First-principles data

r2SCAN+rVV10 gives orthorhombic La5CoGa2 (Pbam) a calculated density of 6.51 g/cm³, a formation energy ΔEcp relative to the most competing phases of 28 meV per atom, an E_coh per atom of 4.37 eV atom⁻¹ and a D(EF) of 0.79 per eV per atom.

r2SCAN meta-GGA predicts that a (11-1)-oriented triclinic ordered Hf0.25Zr0.75O2 surface (P1) (remark: may be polar) has a surface formation energy of 1.6 J/m².

r2SCAN+rVV10 predicts that tetragonal TaNb4Sb4 (I4/m) has a heat of formation of -0.4 eV atom⁻¹.

r2SCAN meta-GGA gives BaGa2H2 (P-3m1) a heat of formation of -0.6 eV atom⁻¹.

AMSET without the carriers' screening of phonons (r2SCAN's bands fitted to HSE06's, with spin-orbit coupling) gives kochkarite (PbBi4Te7) a polar optical phonon scattering rate of holes in the pure crystal at 600 K of 84.1 per ps.

r2SCAN meta-GGA gives cubic ScHf3N4 (Pm-3m) a root-mean-square Fermi speed ⟨v_F²⟩^(1/2) of 10.65 10⁵ m/s, a plasma frequency for light polarized along a of 8.01 eV, an ωp,b of 8.01 eV and a Drude plasma frequency for E ∥ c of 8.01 eV.

r2SCAN+rVV10 gives tetragonal CuHg2GaS4 (I-4) a calculated density of 6.35 g/cm³, a formation energy ΔEcp relative to the most competing phases of 20 meV per atom and an E_coh per atom of 3.08 eV atom⁻¹.

r2SCAN meta-GGA gives Ba2ScUO6 (Fm-3m) an elastic shear modulus of 75 GPa and an elastic modulus of 192 GPa.

r2SCAN meta-GGA gives orthorhombic CrIrO4 (Cmmm) a K0 of 257 GPa.

r2SCAN meta-GGA gives trigonal HfZr2C3 (P-3m1) a calculated density of 8.54 g/cm³, a formation energy ΔEcp relative to the most competing phases of 3 meV per atom and a D(EF) of 0.13 per eV per atom.

Boltzmann equation in r2SCAN+rVV10 predicts that tetragonal ZnIn2GeN4 (I-42m) has a wave-like tunneling fraction of the lattice thermal conductivity at 300 K from the Boltzmann transport equation with r2SCAN of 0.39 %, a r2SCAN Boltzmann-transport lattice thermal conductivity anisotropy (highest/lowest direction) at 300 K of 1.04, a smallest principal value of the lattice thermal conductivity tensor at 300 K from the Boltzmann transport equation with r²SCAN of 40.23 W/(m K), an average relative linewidth ⟨Γ/ω⟩ at 300 K from the r2SCAN phonon Boltzmann equation of 0.71 % and an average lattice thermal conductivity at 300 K from the Boltzmann transport equation with r2SCAN of 41.36 W/(m K).

r2SCAN meta-GGA gives monoclinic BiAuO2 (P21/m) (remark: with spin-orbit coupling) a formation energy ΔEcp relative to the most competing phases of 66 meV per atom.